According to revPBE, P$_2$MnFeO$_6$ (R3m, rhombohedral) has a computed band gap of 0.16 eV.
At the GFN1-xTB (tight binding) level, ordered Ga0.5Al0.25In0.25As0.75Sb0.25 (#25) (-4.5% biaxial strain in the (010) plane, other dimensions held) shows an energy relative to the unstrained cell of 49.98 meV/atom and a mean in-plane stress, positive in tension of -7.686 GPa.
At the PBE level, SnMg$_4$SiO$_8$ (F-43m, cubic) ((001) biaxial strain, ε = +1.5%) shows a density of 4.056 g/cm³, a mean distance to the nearest neighbour of 1.890 Å, a shortest distance from Sn to its first shell of neighbours of 1.967 Å, a longest distance from Sn to its first shell of neighbours of 1.967 Å and a strain normal to the (001) plane of -1.406 %.
At the optB88-vdW level, HgInGaTe4 (Aem2) shows a volume of 34.8 Å³/atom.